Ca$_{4}$ZnO$_{5}$(1 1 0) surface (space group I4/m), 21.1-Å-thick slab / GGA-PBE / mean nearest-neighbour (NN) spacing 2.254 Å / film thickness (nucleus to nucleus) 19.83 Å / smallest interatomic separation 2.049 Å
ordered Hf$_{0.5}$Zr$_{0.5}$Si$_{2}$(1 0 0) surface (space group Pmma), 7.3-Å-thick slab / GGA-PBE / mean nearest-neighbour (NN) spacing 2.525 Å / film thickness (nucleus to nucleus) 5.754 Å / smallest interatomic separation 2.387 Å
Ga$_{4}$N$_{3}$Cl$_{3}$ (space group Cm), atomically thin sheet, 1L / PBE+D3(BJ) / mean nearest-neighbour (NN) spacing 1.970 Å / height difference Δz between the highest and lowest atoms 5.652 Å / a-axis length 3.286 Å / b lattice parameter 16.29 Å
HgZnSeTe (space group P3m1), (11-20) surface, 8.6 Å film / GGA-PBEsol / mean nearest-neighbour (NN) spacing 2.502 Å / film thickness (nucleus to nucleus) 6.849 Å / smallest interatomic separation 2.368 Å
beta-GaS, atomically thin sheet, N = 4 layers / PBE+D3(BJ) / mean nearest-neighbour (NN) spacing 2.342 Å / height difference Δz between the highest and lowest atoms 27.74 Å / average interlayer spacing 7.702 Å
TaGe$_{2}$, (0001)-oriented slab, thickness ≈ 9 Å, Al substituted for the outermost Ge / GGA-PBEsol / mean nearest-neighbour (NN) spacing 2.636 Å / height difference Δz between the highest and lowest atoms 7.026 Å / substituent–host nearest-neighbor distance in the film 2.726 Å
RuPt4 (space group I4/mmm), (110) surface, 3.9 Å film / GGA-PBE / mean nearest-neighbour (NN) spacing 2.630 Å / film thickness (nucleus to nucleus) 1.963 Å / smallest interatomic separation 2.440 Å
δ′-NbN (space group P63/mmc), (10-10) surface, 7.7 Å film / GGA-PBE / mean nearest-neighbour (NN) spacing 2.156 Å / film thickness (nucleus to nucleus) 6.450 Å / smallest interatomic separation 2.127 Å